A C atom (bonded to 2 C and Co, and to Ir of the surface) of intact adsorbed dicobalt hexacarbonyl tert-butylacetylene on bare Ir(111) slab (at a coverage of 0.63/nm²) was studied in r2SCAN+rVV10 (remark: partly dissociated, with a bond stretched by over 18%; at best metastable, as a reacted form is lower), where its shortest C–C bond equals 1.48 Å, its longest C-C bond distance equals 1.54 Å, its d(C–Co) equals 1.99 Å, its adsorbate–surface C–Ir bond length equals 2.11 Å and its height relative to the topmost heavy atom of the surface before adsorption equals 2.2 Å.